Simulation summary

## Mg₂Pd₃O₈ (space group P6₃mc)
GGA-PBEsol results
remark: doubtful: the k-points may have missed a band edge, or a crossing of bands
electron band mass: 1.35 m_0

## ordered MoS₀.₂₅Se₁.₇₅ (space group P3m1)
GFN1-xTB (tight binding) results
remark: doubtful: it relaxed to a cell whose proportions differ from the given one's by over 8%
electron band mass: 0.89 m_0

## ordered Na₀.₂₅Li₁.₇₅O (space group R3̄m)
GGA-PBE results
electron band mass: 0.49 m_0

## H₂TeO₃ (space group P1), at 10 GPa
PBEsol+D3 results
electron band mass: 0.67 m_0

## monoclinic AlNbO₄
GGA-PBEsol results
remark: doubtful
electron band mass: 1.29 m_0

## PbGeO₂ (space group Cm), at 4 GPa
rev-vdW-DF2 results
electron band mass: 0.38 m_0

## ordered Sn₀.₂₅Si₀.₇₅O₂ (space group P2/m)
r²SCAN results
electron band mass: 0.45 m_0

## ordered CdS₀.₅Se₀.₅ (space group P3m1), +2.25% biaxial strain in the (11-20) plane
PBE+D3(BJ) results
electron band mass: 0.10 m_0

## ordered WSe₁.₅Te₀.₅ (space group P3m1)
optB88-vdW results
electron band mass: 0.49 m_0

## Li₂TaSbO₆ (space group R3)
revPBE results
electron band mass: 0.67 m_0

## NiBi2SnO6 (space group R3)
GGA-PBEsol results
electron band mass: 1.14 m_0

## wurtzite AlN (space group P6₃mc), +1.6% uniaxial strain along [0001], other dimensions held
revPBE results
electron band mass: 0.28 m_0

## ordered Mg₀.₄Zn₀.₆O (space group R3m)
r²SCAN results
electron band mass: 0.26 m_0

## rutile GeO2 (space group P42/mnm), +3% shear strain between [110] and [001]
DFT-LDA results
electron band mass: 0.26 m_0

## HfSi3C4 (space group P3m1), at 5 GPa
GGA-PBE results
remark: doubtful
electron band mass: 0.81 m_0

## Zn3InScO6 (space group R3m), on the lattice of Zn3InAlO6
GGA-PBEsol results
electron band mass: 0.24 m_0